CsFeCr2O8 [P-3] was studied in HSE, where its calculated band gap equals 3.26 eV. La5BiAs4 [R-3m] was studied in HSE, where its calculated band gap equals 0.00 eV. Na2PaPo3 [C2/m] was studied in HSE, where its calculated band gap equals 2.05 eV. Within HSE, CeMn3Cr4O12 [Im-3] is found to have a calculated band gap of 2.30 eV. Pa(SO4)2Cl [P-3m1] was studied in HSE, where its calculated band gap equals 3.20 eV. Within HSE, Ag3OsI2F6 [C2/m] is found to have a calculated band gap of 1.95 eV. Within GW (G₀W₀@r2SCAN), ordered Mg0.75Hg0.25Te [P-43m] is found to have a calculated band gap of 2.49 eV. Within r²SCAN, Ca2WN3 [P-1] is found to have a calculated band gap of 1.16 eV.